Simulation summary

Q: What does r2SCAN give for Al2O3 (aluminum oxide) (#167) (corundum structure, uniaxial strain perpendicular to (0001), in-plane lattice parameters fixed) (remark: past the first instability in r2SCAN)?
A: The true axial stress σ_t under 15% tensile strain is 58.6 GPa, the true axial stress σ_t under 18% tensile strain is 63.4 GPa and the true axial stress σ_t under 21% tensile strain is 61.6 GPa.

Task: estimate the r2SCAN result for LiNbO3 (lithium niobium oxide) (#161) (LiNbO3-type, uniaxial tension along [2-1-10], other stress components relaxed).
Answer: true axial stress σ_t under 1% tensile strain 1.74 GPa, true axial stress σ_t under 2.5% tensile strain 4.13 GPa, true axial stress σ_t under 5% tensile strain 7.69 GPa, true axial stress σ_t under 6.2% tensile strain 9.09 GPa, true axial stress σ_t under 7.5% tensile strain 10.1 GPa and true axial stress σ_t under 8.1% tensile strain 10.4 GPa